Computed values

Calculations on the reaction Mo(PhEt)2(g) → Mo(s) + 2 cyclo[C(CHCH2)CHCHCHCHCH](g) + 2 H2(g) (PhEt: ethylbenzene) with ωB97M(2) with measured sublimation enthalpies (remark: the same calculation in ωB97M-V missed its lab check) yield a change in enthalpy on reaction, ΔH, at 298 K of 1.57 eV.